r2SCAN+SOC predicts that p-type transport in Sn$_2$PtFeTa$_2$ [I$\bar{4}$2d, no. 122] (remark: The undoped crystal's own electrons and holes change the coefficient by 10 μV/K or more up to 10¹⁹ per cm³ at 900 K, and the second set's often at heavier doping and lower temperature too. Those values hang on the gap, and on giving electrons and holes the same relaxation time. HSE06 gives these bands a gap of 1.33 eV) has a Seebeck coefficient at 300 K (doping 1e+18 per cm³) of 672 μV/K, a Seebeck coefficient at 300 K (doping 1e+19 per cm³) of 474 μV/K, a Seebeck coefficient at 300 K (doping 1e+20 per cm³) of 279 μV/K and a Seebeck coefficient at 300 K (doping 1e+21 per cm³) of 105 μV/K.
r2SCAN+U and HSE06 predicts that MnCaSiO$_4$ [Pnma, no. 62] has an electronic permittivity of 2.92, an ionic permittivity of 5.43, a refractive index of 1.71, a birefringence of 0.047, a reflectance below the gap of 0.069 and an electronic polarisability of 8.35 Å³ per formula unit. In experiments on it, the refractive index is 1.686 (glaucochroite, at 589 nm, least principal value) and the size of the birefringence is 0.055 (glaucochroite, olivine type, single crystal, at 589 nm, slag crystals, slightly off-stoichiometric with minor Mg, polarizing microscope).
r2SCAN+U gives VTiO$_4$ [Pmn2$_1$, no. 31] (at 300 K) a lattice thermal conductivity within one 100 nm grain (a) of 9.9 W/(m K), a lattice thermal conductivity within one 100 nm grain (b) of 9.5 W/(m K) and a lattice thermal conductivity within one 100 nm grain (c) of 4.3 W/(m K).
r²SCAN predicts that elpasolite AlLiK$_2$F$_6$ has a highest phonon frequency of 653 cm-1, a highest longitudinal phonon frequency at gamma of 653 cm-1, a mean phonon frequency of 286 cm-1, a Debye temperature of the mean phonon frequency of 548 K, a widest phonon gap of 84 cm-1 and a zero point energy of 53.2 meV/atom.
r²SCAN predicts that Nd$_4$Na$_5$Ge$_4$O$_{16}$F [I$\bar{4}$, no. 82] has a refractive indices for light polarised (across c) of 1.776 and a refractive indices for light polarised (along c) of 1.803.
r²SCAN predicts that Al$_5$Rh$_2$ [P6$_3$/mmc, no. 194] has a phonon energy below which half of the resistivity at 77 K lies of 18 meV.
r²SCAN gives Heusler Ni2NbGa [Fm-3m] a rms displacement along one axis at 298 K (Ni) of 0.127 Å, a rms displacement along one axis at 298 K (Nb) of 0.081 Å and a rms displacement along one axis at 298 K (Ga) of 0.085 Å.
r²SCAN gives ordered CaZr$_{0.5}$Ti$_{0.5}$SiO$_5$ [P$\bar{1}$, no. 2] a rms displacement at 298 K (Ca, a) of 0.088 Å, a rms displacement at 298 K (Ca, b) of 0.077 Å, a rms displacement at 298 K (Ca, c) of 0.145 Å, a rms displacement at 298 K (Zr, a) of 0.072 Å, a rms displacement at 298 K (Zr, b) of 0.063 Å and a rms displacement at 298 K (Zr, c) of 0.063 Å.